crystal	space group	system	theory	result
HgSeTeZn	R3m, no. 160	-	PBE	ΔE_f -0.32 eV per atom
PZT 50/50	R3m, no. 160	under biaxial strain of -0.5% in the (0001) plane	LDA	effective mass of electrons 1.25 m0
KTlI2	P-3m1	-	RPBE	elastic constant C13 7.28 GPa; elastic constant C33 19.42 GPa; elastic constant C44 6.06 GPa; Poisson's ratio (Hill) 0.307; longitudinal wave velocity of the polycrystalline aggregate 2.030 km s⁻¹; transverse acoustic velocity v_T in polycrystalline form 1.071 km s⁻¹
Cd4MgTe5	I-4m2, no. 119	-	PBEsol	calculated E_g (direct) 0.934 eV
Mo2ReS3Se3	-	nanosheet, strained -1% along both in-plane axes	PBE	mean nearest-neighbour (NN) spacing 2.436 Å; separation of the outermost nuclei along the surface normal 3.451 Å; minimum first-shell distance around Re 2.400 Å; maximum distance from Re to its first-shell neighbors 2.541 Å
AgBi2CuLi4	R3m, no. 160	-	PBE	ΔE_f -0.33 eV per atom
AsNb4P5Ta2	Imm2, no. 44	+3% [001] uniaxial strain, lateral dimensions fixed	PBEsol	strain energy 10.97 meV per atom; uniaxial stress σ (positive in tension) 7.628 GPa
sodium sulfide	P63/mmc, no. 194	under 8 GPa pressure	LDA	effective mass of electrons 0.25 m0